DFT results

According to DFT-r2SCAN, tetragonal Ag₂MgSnTe₄ (space group I4̄2m, #121) has a non-SOC r2SCAN band gap of 0.42 eV.
According to r2SCAN+rVV10, rhombohedral Cs₂B₁₂Br₁₂ (space group R3̄, #148) has an average atomic basin volume of cesium from Bader analysis of 39.0 Å^3, an average atomic basin volume of boron from Bader analysis of 6.1 Å^3 and an average atomic basin volume of bromine from Bader analysis of 37.9 Å^3.
According to DFT-r2SCAN, rhombohedral NiRhSi₄ (space group R3̄m, #166) has a mean atomic volume of 14.0 Å³/atom.
According to r2SCAN+rVV10, monoclinic LiTlSnSe₂ (space group C2/m, #12) has a per-atom electron population of the occupied Tl(6s) states of 1.8, a thallium 6s band centre (filled states only, valence band top at zero) of -4.91 eV, a per-atom electron population of the occupied Tl(6p) states of 1.1, a per-atom electron population of the occupied Sn(5s) states of 1.7, a tin 5s band centre (filled states only, valence band top at zero) of -6.20 eV and a per-atom electron population of the occupied Sn(5p) states of 1.9.